| compound | case | method | remark | quadrupole coupling C_Q of ⁷¹Ga [MHz] | field-gradient asymmetry η |
|---|---|---|---|---|---|
| low-density amorphous InGaZnO4 (4.75 g/cm³) | Ga atom (bonded to 4 O at 1.81 to 1.88 Å) (the lower in coupling of 2 such), quenched sample no. 1, free of defects | r²SCAN | such values missed their lab check; a learned potential made the glass | -17.5 | 0.81 |